Calculated properties

We ran rev-vdW-DF2 on CH$_{2}$OH on the Ru(0001) surface at a 2,4-dimethylpentadienyl precoverage of 1.3 nm⁻² (1.59 nm² cell, dmpd: 2,4-dimethylpentadienyl) and found that its shortest bond from adsorbate C to surface Ru is 2.13 Å, its shortest bond from adsorbate O to surface Ru is 2.26 Å, its C-H bond length within the adsorbate is 1.10 Å, its C-O bond length within the adsorbate is 1.49 Å and its O-H bond length within the adsorbate is 0.98 Å.